[optB88-vdW//rev-vdW-DF2] cyclo-C(CH2CH3)CH2CH2CHCH adsorption structure on Co(0001) (remark: the same calculation in rev-vdW-DF2 missed its lab check): E_form using CH4 gas and H2 gas as references = 5.21 eV
[HSE06 on r2SCAN geometries] amorphous In-Ga oxide (In:Ga = 3:1), H atom (of a hydroxyl; nearest O at 0.975 and 2.03 Å; its O has In at 2.22 Å (which has 6 O), In at 2.26 Å (6 O), In at 2.60 Å (7 O)) at interstitial H (charge +1; as a hydroxyl; nearest metals In at 2.6 Å, In at 2.7 Å, In at 2.8 Å, Ga at 2.9 Å and In at 3.5 Å) (remark: such values missed their lab check, which had only other elements; a learned potential made the glass): C_Q(²H) = 0.273 MHz, quadrupole asymmetry parameter η = 0.02
[transition-state theory on rev-vdW-DF2//r2SCAN+rVV10] bare (110) face of tungsten, reaction Hf(NMe2)4 → C8H23HfN4* + H* (by C-H scission; Hf(NMe2)4 = tetrakis(dimethylamido)hafnium) at a full inhibitor layer of butylphosphonic acid (bound by BuPO3H2 → PC4H10O3* + ½ H2; 5.4 per nm²), 1.48 nm² cell, gas at 10 Pa (remark: not checked against measurements; a structure isn't fully relaxed; from a constrained structure, not a true saddle; with estimated vibrations): log10 of the forward rate constant from the adsorbed state (s⁻¹) at 250 °C = -75.7
[r2SCAN-D4//ωB97X-D3(BJ)] reaction IrO2I2(g) → IrOI2(g) + O(g) (remark: not checked against measurements): bond dissociation energy D_0 = 3.87 eV
[scalar-relativistic ωB97M-V] pair of neutral Co and Nb atoms in vacuum, lowest electronic state found, classical scattering by the repulsive part of the potential, by centre-of-mass energy (remark: not checked against measurements): σ_m at 100 eV = 3.57 Å², σ_m at 300 eV = 2.33 Å², σ_m at 1000 eV = 1.35 Å², σ_m at 3000 eV = 0.718 Å²
[r2SCAN on HSE06 geometries] diamond cubic Si [Fd-3m], Al on Si's site next to interstitial Cr, charge +1, spin 2, about Cs symmetry, nucleus: Si with 4 Si at 2.33 to 2.36 Å, 4.86 Å from the atom with the most spin, mean of 2 alike: integrated spin magnetization in the atom's Voronoi volume = 0.010 electrons
[detailed balance with unit sticking on rev-vdW-DF2] SiCl3N(CH3)2 adsorbed at the Si-terminated (011) face of MnP-structured RhSi, with axes b < a < c (remark: this method missed its lab check on binding energies): log10 k_des (s⁻¹) at 200 °C = 8.6, log10 k_des (s⁻¹) at 300 °C = 10.3, log10 k_des (s⁻¹) at 400 °C = 11.4
[r2SCAN meta-GGA] vacant O site in amorphous Ga–Zn oxide (Ga:Zn = 1:5), 150-atom sample no. 6 (remark: a learned potential made the glass; not checked against measurements): all-O-site mean energy relative to the global minimum found, q = +2, each site only locally optimized = 1.33 eV, site-to-site standard deviation of the energy across all O sites, charge state +2, local relaxation only = 0.62 eV